Computed values

delafossite silver indium oxide by r²SCAN shifted to the HSE06 gap -> calculated onset above band gap 1.90 eV, onset of direct absorption at 10 per μm 4.45 eV, direct absorption at 589 nm 0.00 per μm, efficiency of an ideal solar cell 0.5 μm thick by direct absorption 1.9 %
Br2CsGeI (P4/mmm) by r²SCAN+rVV10 shifted to the HSE06 gap -> calculated onset above band gap 0.13 eV, onset of direct absorption at 10 per μm 1.73 eV, direct absorption at 589 nm 21 per μm, efficiency of an ideal solar cell 0.5 μm thick by direct absorption 20.7 %
lead sulfide (P63/mmc) by r²SCAN shifted to the HSE06 gap with spin–orbit coupling -> calculated onset above band gap 0.04 eV, onset of direct absorption at 10 per μm 1.92 eV, efficiency of an ideal solar cell 0.5 μm thick by direct absorption 31.8 %
RbScSe2 (P63/mmc) by r²SCAN+rVV10 shifted to the HSE06 gap -> calculated onset above band gap 0.81 eV, onset of direct absorption at 10 per μm 3.17 eV, direct absorption at 589 nm 0.00 per μm, efficiency of an ideal solar cell 0.5 μm thick by direct absorption 2.2 %
NaCuPtO4 (Imma) by r²SCAN shifted to the HSE06 gap -> calculated onset above band gap 0.06 eV, onset of direct absorption at 10 per μm 2.67 eV, direct absorption at 589 nm 1.7 per μm, efficiency of an ideal solar cell 0.5 μm thick by direct absorption 18.5 %
Br8Mn2Pt (C2/m) by r²SCAN+U+rVV10 shifted to the HSE06 gap -> calculated onset above band gap 0.06 eV, onset of direct absorption at 10 per μm 2.46 eV, direct absorption at 589 nm 0.00 per μm, efficiency of an ideal solar cell 0.5 μm thick by direct absorption 14.5 %
Ce2Hf2O5S2 (I4/mmm) by r²SCAN shifted to the HSE06 gap -> calculated onset above band gap 0.00 eV, onset of direct absorption at 10 per μm 5.26 eV, direct absorption at 589 nm 0.00 per μm, efficiency of an ideal solar cell 0.5 μm thick by direct absorption 11.5 %
Be3P3Y (R-3) by r²SCAN shifted to the HSE06 gap -> calculated onset above band gap 0.91 eV, onset of direct absorption at 10 per μm 2.25 eV, direct absorption at 589 nm 6.5 per μm, efficiency of an ideal solar cell 0.5 μm thick by direct absorption 11.2 %